Simulation summary

Task: estimate the r2SCAN result for GaAlAs$_{2}$ (P-4m2) containing 1.4×10²¹ Be atoms/cm³ in place of 12.5% of the Ga atoms (chemically ordered alloy, periodic neutral impurities, r2SCAN lattice of the undoped host, spin-orbit coupling neglected) (remark: not checked against measurements).
Answer: energy of the Γ valley above the CBM (undoped) 0.074 eV, change in Γ-valley energy upon doping, measured from the conduction band edge -0.014 eV, energy of the conduction valley at 0.94 along Γ→M above the CBM, undoped host 0.303 eV and doping-induced change in the energy of the electron valley at 0.94 along the Γ→M line above the conduction band edge -0.050 eV

Q: What does r2SCAN give for the arsenic self-interstitial in zincblende GaAs (total spin moment of 0 μB in the +1 charge state and 1 μB in the 0 charge state, with a metastable structure in the 0 charge state) (remark: one vibration describes it poorly; from an extrapolated curve; such values missed their lab check)?
A: The Huang-Rhys parameter for charge state 0, from the relaxed geometry of charge state +1 is 44.

Task: estimate the RPBE at r²SCAN's lattice result for a magnesium dopant on a silicon site next to a silicon antisite on the carbon site in 4H-SiC (4H polytype, charge +4, Cs symmetry, local vibrational mode: the highest of 2 found about its light atoms, mostly of atoms other than the defect's Si, in a phonon gap) (remark: its lab check passed, but had no case like this; further local modes may be missing).
Answer: ν$_{harm}$ 649 cm⁻¹

Task: estimate the r²SCAN+rVV10//rev-vdW-DF2 result for the reaction NH3* → NH2* + H* on Rh(211) precovered with 1.7 (MeCp) per nm² (1.78 nm² cell) (remark: not checked against measurements; the layer has a lower arrangement that the search missed; the slab's lower magnetic state isn't used).
Answer: reaction energy with each species adsorbed separately -0.64 eV